First-principles data

Mg31ZnO32 (Pm-3m), at 600 K / DFT (r2SCAN) / lattice thermal conductivity (kL) 17 W/(m·K) / lattice thermal conductivity κ_pure of isotopically pure material 17 W/(m·K) / lattice thermal conductivity at a grain size of 100 nm 10 W/(m·K) / lattice thermal diffusivity αL 4.0 mm²/s / CV 4.11 MJ/(m³ K) / heat-capacity-weighted anharmonic phonon linewidth as a percentage of frequency 2.2
CuGaCr4S8 (F-43m, #216), at 300 K / DFT (r2SCAN) / lattice thermal conductivity (kL) 17 W/(m·K) / lattice thermal conductivity κ_pure of isotopically pure material 17 W/(m·K) / lattice thermal conductivity at a grain size of 100 nm 6.3 W/(m·K) / lattice thermal diffusivity αL 8.0 mm²/s / CV 2.07 MJ/(m³ K) / heat-capacity-weighted anharmonic phonon linewidth as a percentage of frequency 0.72
Sr3MnN3 (Cmcm, #63), at 600 K / DFT (r2SCAN) / lattice thermal conductivity κL in the a direction 1.9 W/(m·K) / phonon thermal conductivity along b 1.9 W/(m·K) / lattice thermal conductivity κl in the c direction 2.3 W/(m·K)
Ba4SrF10 (I4/m, #87), at 300 K / DFT (r2SCAN) / lattice thermal conductivity κL in the a direction 4.5 W/(m·K) / phonon thermal conductivity along b 4.5 W/(m·K) / lattice thermal conductivity κl in the c direction 4.7 W/(m·K)